First-principles data

[PBE+D3(BJ)] Ag4SO (P-43m) (remark: doubtful: it includes the strain energy of another functional's geometry): mixing energy relative to Ag2O and Ag2S in the Pn-3m structure = -18.51 meV atom⁻¹